Simulation summary

We ran r2SCAN+rVV10 on K5CuAs2 (#194) and found that its formation energy is -0.46 eV per atom.
We ran DFT-r2SCAN on CoRhPt2 (Cmmm) and found that its absorption of a small sphere in water (400 to 700 nm) is 11 μm²/μm³ and its absorption of a small sphere in water (700 to 1350 nm) is 2.5 μm²/μm³.
We ran r2SCAN shifted to the HSE06 gap + SOC on KTlAl2Cl8 (R-3) and found that its refractive index at long wavelengths is 1.69, its electronic permittivity is 2.86, its refractive index at 589 nm is 1.72, its birefringence at long wavelengths is 0.012, its birefringence at 589 nm is 0.013 and its Abbe number is 40.
When HfTi2Ni (#123) is calculated with DFT-r2SCAN, the plasma frequency is 3.55 eV, the rms Fermi velocity is 2.88 ×10⁵ m/s, the resistivity times mean free path is 12.1 ×10⁻¹⁶ Ω m², the lowest plasma frequency is 3.14 eV, the highest plasma frequency is 3.74 eV and the resistivity times mean free path along best axis is 11.6 ×10⁻¹⁶ Ω m².